Simulation summary

r2SCAN predicts that MnCoB2 (Pmc21, no. 26) has a resistivity–mean free path product along the worst axis of 17.9 ×10⁻¹⁶ Ω m² and a spin polarization of the current of -4 %.
r2SCAN gives AgTa3S6 (P63/mcm, no. 193) a reflectance (λ = 450 nm) of 32 %, a reflectance (λ = 550 nm) of 28 %, a reflectance (λ = 633 nm) of 24 % and a reflectance (λ = 650 nm) of 24 %.